Calculated properties

| Formula | Theory | Breaking Al-F bond distance at the TS [Å] | TS imaginary mode frequency with a frozen slab (absolute value) [cm^-1] | net Bader charge of the adsorbate at the transition state [e] | ZPE correction to E$_{a}$,fwd [eV] |
|---|---|---|---|---|---|
| reaction AlF* → Al* + F* on Al-terminated D023-ZrAl3(110) | rev-vdW-DF2 | 2.50 | 88 | -0.71 | -0.02 |